| crystal | case | theory | remark | Hf 4f7/2 core-level binding energy (CLBE, from the surface's pre-adsorption vacuum level, aligned to one measured peak) [eV] |
|---|---|---|---|---|
| amorphous HfO$_{2}$ with 6.7 OH groups/nm² | surface Hf atom (bonded to 6 O, and to Cl of the adsorbate; 3.2 Å below the adsorbate-free surface's top heavy atom) beside intact adsorbed TiCl4, adsorbate coverage of 0.84 per nm² | r²SCAN ΔSCF on r²SCAN+rVV10 geometries | its lab check passed, but had no case like this; one small patch, and a learned potential made the glass; its calibration, in a metal, may not carry over; a bond of the surface opens; less sure for a transition metal in a compound | 21.28 |
| amorphous SiO$_{2}$ with 4.1 F atoms/nm² | Hf atom (in C4H12HfO4; bonded to 4 O, and to O of the surface) of reacted Hf(OMe)4 (split into C3H9HfO3 (on O) and CH3O (on Si)), adsorbate coverage of 0.69 per nm² | HSE06 ΔSCF on r²SCAN+rVV10 geometries | its lab check passed, but had no case like this; one small patch, and a learned potential made the glass; the surface is metastable, as it has a lower form; its calibration, in a metal, may not carry over; other products may be lower; less sure for a transition metal in a compound | 22.02 |
| clean InP(110) slab | Hf atom (in C6H18HfN3; bonded to 3 N, and to P of the surface) of the adsorbed product of the step Hf(NMe2)4 → Hf(NMe2)3* + NMe2*, adsorbate coverage of 0.68 per nm² | PBEsol ΔSCF on r²SCAN+rVV10 geometries | its lab check passed, but had no case like this; its calibration, in a metal, may not carry over; the product may have lower forms; less sure for a transition metal in a compound | 20.57 |
| hydroxylated monoclinic ZrO$_{2}$($\bar{1}$11) surface (4.5 bridging OH/nm²) | Hf atom (in C9H24HfN3; bonded to 3 N, and to 2 O of the surface) of the adsorbed product of the step O-H* + Hf(NEtMe)4 → O-Hf(NEtMe)3* + HNEtMe, adsorbate coverage of 0.75 per nm² | PBEsol ΔSCF on r²SCAN+rVV10 geometries | its lab check passed, but had no case like this; its calibration, in a metal, may not carry over; the product may have lower forms; less sure for a transition metal in a compound | 19.82 |